Within MACE-MPA-0 (machine-learned potential), a Cl(O) center (3-fold site) in BiLaO6Ti2 (space group #155) (substitution level 1/18) is found to have a ΔE_sub of 3.27 eV.